Hf_In near the a-HfO2/a-In3GaZn2O8 interface (interface 1, depth 3.1 Å into a-In3GaZn2O8, 5 oxygen neighbors) was studied in HSE06 (remark: one site in one model; shallow levels aren't counted), where its stable charge across the gap of amorphous In3GaZn2O8 equals 1 e.
Ga_Al near the a-Al2O3/a-In3GaZn2O8 interface (interface 1, depth 0.5 Å into a-Al2O3, 4 oxygen neighbors) was studied in r²SCAN (remark: one site in one model; shallow levels aren't counted), where its stable charge across the gap of amorphous In3GaZn2O8 equals 0.00 e.